Calculated properties

LAK on r2SCAN geometries gives an O atom (bonded to 4 In; 3.21 Å from the defect) at an O vacancy holding one H (charge +1; as H on metal; the missing O was bonded to 1 In and 2 Zn; nearest metals Zn at 2.0 Å, In at 2.1 Å, Zn at 2.3 Å, Ga at 2.8 Å and Ga at 3.0 Å) in amorphous InGaZnO₄ (remark: such values missed their lab check; a learned potential made the glass) a ¹⁷O NMR quadrupolar coupling parameter C_Q of 3.77 MHz.